DFT results

Within r2SCAN, V2FeB7 (vanadium iron boride) (space group No. 166) is found to have an enthalpy of formation of -0.49 eV atom⁻¹.
Within PBE+U, Rb2MnCl5 (rubidium manganese chloride) (space group No. 123) (remark: without LO-TO splitting) is found to have a top zone-centre optical mode of 313 1/cm.
Within the free ion's multiplets, intermetallic Yb2NiCu (space group No. 38) is found to have an effective paramagnetic moment μ_eff of the isolated f-electron ion at 300 K of 4.5 μ_B.
Within r2SCAN, NaAgC2 (sodium silver carbide) (space group No. 123) is found to have a volume per atom of 18.5 A^3/atom.
TlAl(SO4)2 (space group No. 166) was studied in r2SCAN, where its enthalpy of formation equals -1.81 eV atom⁻¹.
KCuAgAs4 (potassium copper silver arsenide) (space group No. 22) was studied in r2SCAN, where its mass density equals 5.16 g/cm^3, its E_hull (compound itself excluded from the hull) equals 66 meV atom⁻¹, its E_coh equals 2.89 eV atom⁻¹ and its DOS at the Fermi level equals 0.25 per eV per atom.
Within r2SCAN, Bi4TaO8Cl (space group No. 123) is found to have a net magnetic moment μ of 0.00 μ_B/atom.
Within PBE, Hf3O4NCl (space group P-3m1) is found to have a volume per atom of 13.8 A^3/atom.
intermetallic Mo3Zn5Al4 (space group No. 139) was studied in r2SCAN, where its volume per atom equals 14.3 A^3/atom.
Within HSE06, SrPbF6 (strontium lead fluoride) (space group No. 148) is found to have a calculated direct gap Eg^dir of 5.14 eV.
As measured, CdV2O6 (C2/m) has a density of 4280 kg/m³. CdV2O6 (cadmium vanadium oxide) (space group No. 8) was studied in r2SCAN+rVV10, where its mass density equals 4.84 g/cm^3, its E_hull (compound itself excluded from the hull) equals 61 meV atom⁻¹ and its E_coh equals 5.42 eV atom⁻¹.
LiAsF6 (space group No. 166) was studied in r2SCAN, where its enthalpy of formation equals -2.48 eV atom⁻¹.
TiCr2H6 (titanium chromium hydride) (space group No. 139) was studied in r2SCAN, where its mass density equals 4.19 g/cm^3, its E_hull (compound itself excluded from the hull) equals -6 meV atom⁻¹, its E_coh equals 3.05 eV atom⁻¹ and its DOS at the Fermi level equals 0.24 per eV per atom.
γ-Li2BeSiO4 was studied in r2SCAN, where its calculated electronic band gap equals 6.58 eV.
Within r2SCAN+rVV10, NiPoI6 (space group No. 146) is found to have a net magnetic moment μ of 0.00 μ_B/atom.
Within r2SCAN, Li2CoAlO4 (lithium cobalt aluminum oxide) (space group No. 166) is found to have an enthalpy of formation of -2.36 eV atom⁻¹.
TlBF4 (space group No. 216) was studied in r2SCAN, where its enthalpy of formation equals -2.75 eV atom⁻¹.
Al2VO4 (space group Imma) was studied in PBE, where its largest local moment equals 1.96 μ_B, its magnetisation μ0M equals 0.50 T and its energetic preference for ferromagnetism over the lowest-lying alternative ordering equals 4 meV per magnetic atom.
RbMn2S2 (space group I4/mmm) was studied in PBE, where its volume per atom equals 21.0 A^3/atom.
Within r2SCAN, ArKTeF7 (space group No. 63) is found to have a net magnetic moment μ of 0.00 μ_B/atom.
orthorhombic CrVO4 (space group Cmcm) was studied in r2SCAN+U, where its rigidity modulus equals 63 GPa and its Young's modulus E equals 159 GPa.
Within r2SCAN, BaMn2N2 (barium manganese nitride) (space group No. 139) is found to have a largest local moment of 3.28 μ_B, a magnetisation μ0M of 0.00 T and an energetic preference for ferromagnetism over the lowest-lying alternative ordering of -669.8 meV per magnetic atom.
Mg4AlSbTe4 (space group No. 160) was studied in r2SCAN, where its enthalpy of formation equals -0.87 eV atom⁻¹.
Within r2SCAN, intermetallic NbCo2Rh5 (space group No. 123) (remark: the magnetic order is undecided) is found to have a largest local moment of 2.26 μ_B, a magnetisation μ0M of 0.63 T, an abs(P(EF)) of 17 % and an energetic preference for ferromagnetism over the lowest-lying alternative ordering of 0.0 meV per magnetic atom.
Within r2SCAN+U, La2Ni2O5 (lanthanum nickel oxide) (space group No. 65) is found to have a mass density of 7.03 g/cm^3 and an E_hull (compound itself excluded from the hull) of 114 meV atom⁻¹.
Within PBE, NaLiCrO4 (sodium lithium chromium oxide) (space group No. 82) is found to have an enthalpy of formation of -2.00 eV atom⁻¹.
SrLaCoO4 (strontium lanthanum cobalt oxide) (space group No. 12) (double counting: following, kelvin: 600) was studied in PBEsol+DMFT at 600 K, where its magnetic-ion PDOS normalized to the total DOS at the poorer DMFT gap edge (0 when the gap is absent or determined by a wide band) equals 5 %.
Re6OsPd (space group P-6m2) was studied in r2SCAN, where its volume per atom equals 14.5 A^3/atom.
Within r2SCAN, MgB2O4 (space group C2221) is found to have a net magnetic moment μ of 0.00 μ_B/atom.
Zr2CoP (zirconium cobalt phosphide) (space group No. 11) was studied in r2SCAN, where its net magnetic moment μ equals 0.00 μ_B/atom.
DySCl (space group No. 14) was studied in r2SCAN (remark: 4f moments left out), where its net magnetic moment μ equals 0.00 μ_B/atom.
Within PBE, intermetallic TbPdTl (space group No. 189) is found to have an enthalpy of formation of -0.65 eV atom⁻¹.